DFT results

hybrid DFT (HSE06) predicts that β-Ge3N4 has a calculated lowest direct band-gap energy E_dir of 3.765 eV.

r²SCAN+SOC predicts that ReRh2 (space group Cmcm) (+1% biaxial strain in the (010) plane) has a calculated energy gap of 0.0 eV.

r²SCAN+D3(BJ) gives Hf2ZrS2Se4 (space group C2/m) (-1% biaxial strain in the (001) plane) a unit-cell parameter a of 13.73 Å, a length of lattice vector b of 3.686 Å, a cell parameter along the c axis of 8.907 Å, a density ρ of 6.331 g/cc, an average nearest-neighbor distance of 2.608 Å and a smallest first-neighbour distance of hafnium of 2.534 Å.

r²SCAN+D3(BJ) gives HfTiO6 (space group Pm) (remark: without LO-TO splitting) a highest phonon wavenumber at q = 0 (without LO–TO splitting) of 998 cm^-1.

PET-OMat-S (machine-learned potential) predicts that monoclinic CaO2 (space group C2/c, #15) ((001) biaxial strain, ε = -3%) has a strain energy Es of 14.17 meV atom⁻¹ and a ⟨σ∥⟩ (tension positive) of -6.137 GPa.

DFT (r2SCAN) gives tetragonal ordered Ta0.5Nb0.5Pd (space group P4/mmm, #123) (remark: doubtful) a mean magnitude of the group velocity on the Fermi surface of 4.854 10⁵ m/s.

PBEsol+D3(BJ) gives NaLaSe2 (space group R-3m) a calculated lowest direct band-gap energy E_dir of 2.416 eV.

DFT (LDA) gives cubic BiIn4P3 (space group P-43m, #215) an E_mix (ref. InP and InBi, both F-43m) of 66.02 meV atom⁻¹.

TPSS predicts that Al4Ga (space group I4/m) has a DOS within ~0.2 eV of EF of 0.393 states/eV per atom.

hybrid DFT (HSE06) gives tetragonal TiNbGe (space group I4/mmm, #139) a calculated energy gap of 0.0 eV.

DFT (PBEsol) predicts that Cu2FeBr4 (space group I-42m) has a B0 of 23 GPa.

HSEsol gives tetragonal Co2IrNb (space group P4/mmm, #123) ((110) biaxial strain, ε = +1.6%) a calculated energy gap of 0.0 eV.

mBEEF gives monoclinic In3MgBa2 (space group Cm, #8) ((001) biaxial strain, ε = +0.75%) a DOS within ~0.2 eV of EF of 0.495 states/eV per atom.

MN15-L gives tetragonal Al2SrTe4 (space group P4/nbm, #125) a hole conductivity effective mass (directional harmonic mean) of 0.588 m_e.

vdW-DF2 gives monoclinic V2MgTe4 (space group C2/m, #12) a V/N of 28 A^3/atom.

DFT (r2SCAN) gives rhombohedral Ga5PAs3Sb (space group R3m, #160) (remark: doubtful: two programs disagree under PBEsol) a lattice thermal conductivity κL along c at room temperature of 15.69 W/mK.

DFT (PBEsol) gives trigonal LuBaO6Br (space group P312, #149) (3 GPa) (remark: without LO-TO splitting) a highest phonon wavenumber at q = 0 (without LO–TO splitting) of 633 cm^-1.

DFT (r2SCAN) gives tetragonal Ag4Rh (space group I4/m, #87) a V/N of 16 A^3/atom.

B3LYP predicts that Cu2SiSe3 (space group Cmc21) has a VRH shear modulus G of 29.09 GPa, a Young's modulus (Voigt–Reuss–Hill average) of 74.19 GPa, a Poisson's ratio (Hill) of 0.275, a longitudinal sound speed in the polycrystalline material of 4.384 km/s, a transverse elastic wave velocity in the polycrystal of 2.442 km/s and a Debye temperature ΘD from the average sound velocity of 287.9 K.

hybrid DFT (HSE06) predicts that LiHg2BSe4 (space group I-4) (-3% biaxial strain in the (001) plane) (remark: without LO-TO splitting) has a highest phonon wavenumber at q = 0 (without LO–TO splitting) of 604 cm^-1.

DFT (r2SCAN) gives hexagonal TeAsCl (space group P63mc, #186) (remark: doubtful: it includes the strain energy of another functional's geometry) an enthalpy of formation of -0.4 eV/atom.

hybrid DFT (HSE06) gives tetragonal Zn3YMg2 (space group P4/mmm, #123) an enthalpy of formation of -0.2 eV/atom.

AM05 predicts that CaLi2As2 (space group P-3m1) has a DOS within ~0.2 eV of EF of 0.602 states/eV per atom.

PET-MAD-S 1.6+D3(BJ) (machine-learned potential) predicts that monoclinic Cd3ZnS2Te2 (space group Cm, #8) has a VRH shear modulus G of 17.39 GPa, a Young's modulus (Voigt–Reuss–Hill average) of 46.86 GPa, a Poisson's ratio (Hill) of 0.347, a longitudinal sound speed in the polycrystalline material of 3.702 km/s, a transverse elastic wave velocity in the polycrystal of 1.792 km/s and a Debye temperature ΘD from the average sound velocity of 198.2 K.